Calculated properties

formula	space group	case	method	result
NiPt2Fe	P4/mmm	-	DFT-PBE	density of states N(E) averaged over approximately EF ± 0.2 eV 1.127 states/eV per atom; average band velocity magnitude at EF 3.357 10⁵ m/s; near-EF spin polarization -45.40 %; highest spin magnetic moment among all atomic sites 2.959 μ_B
CaLaPd4Ge4	C2/m	+3% uniaxial strain along [010]	DFT-PBE	density of states N(E) averaged over approximately EF ± 0.2 eV 0.521 states/eV per atom